Computed values

orthorhombic Ga1 Sc1 Sn1 Zn1 (space group Pmmm, orthorhombic)
functional: r2SCAN
elastic constant (C11): 149 GPa
elastic constant (C12): 45.4 GPa
elastic constant (C13): 53.9 GPa
elastic constant (C22): 128 GPa
elastic constant (C23): 55.2 GPa
elastic constant (C33): 112 GPa

LaScMoO6 (space group P312)
functional: r2SCAN shifted to the HSE06 gap
onset of direct absorption at 1 per μm: 4.14 eV
computed onset above band gap: 0.18 eV
onset of direct absorption at 10 per μm: 4.38 eV
direct absorption at 589 nm: 0.00 per μm
efficiency of an ideal solar cell 0.5 μm thick by direct absorption: 0.0 %